1. second transition state in the aqueous oxidation of the Ge-Ge bond of Ge(OH)3-GeH3 (a cluster model of germanium) by H2O2 with F⁻, 3 further explicit waters, etchant at 1 mol/L, its parts already together, multistep oxidation; at this point: Ge-O forms, Ge-Ge breaks, O-O breaks and 2 H transfers: B3LYP-D4/C-PCM Ge(central)–Ge(leaving) bond length 2.602 Å, magnitude of the imaginary vibrational frequency 505 1/cm
2. second transition state in the aqueous cleavage of the Ge-Ge bond of Ge(OGeH3)(GeH3)2-GeH3 (a cluster model of germanium under its native oxide) by HF2⁻, 3 further explicit waters, etchant at 1 mol/L, direct path with no adduct; at this point: H transfer: B3LYP-D4/C-PCM Ge(central)–Ge(leaving) bond length 4.092 Å, magnitude of the imaginary vibrational frequency 1011 1/cm
3. intermediate in the aqueous cleavage of the Ge-Ge bond of GeH2(GeH3)-GeH3 (a cluster model of germanium) by water, 4 further explicit waters, in pure water, direct path with no adduct; at this point: with the bond broken and a new group on the center: B3LYP-D4/C-PCM Ge(central)–Ge(leaving) bond length 6.111 Å, Ge-O bond length (entering group) 1.848 Å, angle between the newly formed bond and the leaving-group bond 13 °
4. third transition state in the aqueous cleavage of the Ge-Ge bond of Ge(OGeH3)2(GeH3)-GeH3 (a cluster model of germanium under its native oxide) by OH⁻, 3 further explicit waters, etchant at 1 mol/L, associative path; at this point: H transfer: B3LYP-D4/C-PCM Ge(central)–Ge(leaving) bond length 4.109 Å, magnitude of the imaginary vibrational frequency 1394 1/cm
5. the intermediate in the aqueous cleavage of the Ge-Ge bond of GeH(GeH3)2-GeH3 (a cluster model of germanium) by F⁻ with NH4⁺, 3 further explicit waters, etchant at 1 mol/L, its parts already together, direct path with no adduct; at this point: with the bond broken and a new group on the center: B3LYP-D4/C-PCM Ge(central)–Ge(leaving) bond length 4.543 Å, Ge-F bond length (entering group) 1.904 Å, angle between the newly formed bond and the leaving-group bond 136 °
6. transition state in the aqueous oxidation of the Ge-Ge bond of GeH(SiH3)2-GeH3 (a cluster model of SiGe) by peracetic acid, 3 further explicit waters, etchant at 1 mol/L, one-step oxidation; at this point: 2 Ge-O bonds form, Ge-Ge breaks, O-O breaks and H transfer: B3LYP-D4/C-PCM Ge(central)–Ge(leaving) bond length 2.587 Å, magnitude of the imaginary vibrational frequency 500 1/cm, length of the partially formed Ge-O bond 2.414 Å, angle θ between the incipient bond and the bond to the leaving group (LG) 59 °